Computed values

Task: estimate the DFT-LDA result for HgAlGaSe₂ [C2/m, monoclinic] (remark: doubtful: it includes the strain energy of another functional's geometry).
Answer: energy of mixing from HgGa2Se2 and HgAl2Se2 in the C2/m structure -12.26 meV/atom